Calculated properties

Calculations on MnPdTeO₆ (space group #163) with r2SCAN+U yield an electron effective mass of 5.40 electron masses.

Calculations on CdTh(AsO4)2 (space group I-4m2) with DFT-r2SCAN yield an electron effective mass of 0.42 electron masses.

Calculations on RbPm₂F₇ (space group #65) with DFT-r2SCAN yield an electron effective mass of 0.60 electron masses.

With DFT-r2SCAN, we obtain for Ba₅(BO₃)₃Cl (space group #20) an electron effective mass of 0.70 electron masses.

Calculations on AlHS (space group Pnnm) with r2SCAN+rVV10 yield an electron effective mass of 0.51 electron masses.

Calculations on LiC2O2 (space group C2/m) with DFT-r2SCAN yield an electron effective mass of 4.40 electron masses.

With r2SCAN+rVV10, we obtain for CaPdCl₆ (space group #163) an electron effective mass of 7.40 electron masses.

With r2SCAN+U, we obtain for BaTaV₂O₈ (space group #1) an electron effective mass of 1.30 electron masses.

Calculations on K₂ZnPt₂O₆ (space group #12) with DFT-r2SCAN yield an electron effective mass of 1.90 electron masses.

With DFT-r2SCAN, we obtain for Rb₃BO₃ (space group #14) an electron effective mass of 0.48 electron masses.

Calculations on BaSrCaWO₆ (space group #2) with DFT-r2SCAN yield an electron effective mass of 1.00 electron masses.

With r2SCAN+rVV10, we obtain for CdInPS (space group #160) an electron effective mass of 0.12 electron masses.

Calculations on C₃H₆NO₅PZn (space group #14) with r2SCAN+rVV10 yield an electron effective mass of 3.20 electron masses.

With DFT-r2SCAN, we obtain for K₂PtF₆ (space group #164) an electron effective mass of 4.10 electron masses.

With r2SCAN+rVV10, we obtain for YInSeS (space group P-6m2) an electron effective mass of 0.59 electron masses.

With r2SCAN+rVV10, we obtain for C₄H₄CoN₂O₁₀V₄ (space group #11) an electron effective mass of 5.50 electron masses.

With DFT-r2SCAN, we obtain for SrLa₂ZrO₆ (space group #146) an electron effective mass of 0.91 electron masses.

With r2SCAN+rVV10, we obtain for Rb₂AgAsS₄ (space group #70) an electron effective mass of 0.64 electron masses.

With DFT-r2SCAN, we obtain for Cs2MgFe(CN)6 (space group Fm-3m) an electron effective mass of 2.30 electron masses.

Calculations on KAlO2 (space group Fd-3m) with DFT-r2SCAN yield an electron effective mass of 0.46 electron masses.

With DFT-r2SCAN, we obtain for Cu₂HgSiS₄ (space group #121) an electron effective mass of 0.21 electron masses.

Calculations on ordered Mg₀.₇₅Cd₀.₂₅O (space group #47) with DFT-r2SCAN yield an electron effective mass of 0.32 electron masses.

Calculations on Na2AgCuF6 (space group P21/c) with DFT-r2SCAN yield an electron effective mass of 3.80 electron masses.

With r2SCAN+U, we obtain for Y₂CoF₈ (space group #12) an electron effective mass of 32.00 electron masses.